Simulation summary

HSE predicts that Na2Cd2ZrO5 (space group #2) has a magnetic moment per atom of 0.00 μB/atom.